Computed values

diffusion of the interstitial Cl along the Σ7 (21-30) twin boundary in WC-type TaN
functional: r2SCAN meta-GGA
remark: not checked against measurements; a path might leave an antisite behind; the defect's lowest form includes an antisite, and might come apart; some host atoms leave their sites in the lowest form
excess migration barrier over bulk for the easiest direction: -1.18 eV
migration barrier in the easiest direction minus the bulk's, plus the segregation energy: -9.84 eV

migration of F interstitials along the (011) twin boundary in NiSi with the MnP structure
functional: RPBE
remark: not checked against measurements; some host atoms leave their sites in the lowest form; a path might leave an antisite behind
excess migration barrier over bulk for the easiest direction: 0.02 eV
migration barrier in the easiest direction minus the bulk's, plus the segregation energy: -0.50 eV